Calculated properties

* tetragonal Sc₂PdCu in P4/mmm: PET-OMAD-S (machine-learned potential) modulus of rigidity (Hill average) 41.34 GPa, E_Hill 109.1 GPa, second-order elastic constant C11 138.2 GPa, second-order elastic constant C12 81.56 GPa, second-order elastic constant C13 81.92 GPa, second-order elastic constant C33 140.8 GPa
* tetragonal CuIn₃P₂Te₂ in P4̄m2: PBEsol modulus of rigidity (Hill average) 25.12 GPa, E_Hill 65.82 GPa, second-order elastic constant C11 95.32 GPa, second-order elastic constant C12 30.86 GPa, second-order elastic constant C13 46.75 GPa, second-order elastic constant C33 80.29 GPa